Calculated properties

- cubic iridium (Fm$\bar{3}$m, cubic), Ge randomly substituted for Ir, N$_{defects}$/N$_{sites}$ = 12.0/100: PBEsol typical nearest-neighbor distance d(Ge–Ge) 2.95 Å, typical nearest-neighbor distance from Ge to Ir 2.59 Å, typical nearest-neighbor distance d(Ir–Ir) 2.68 Å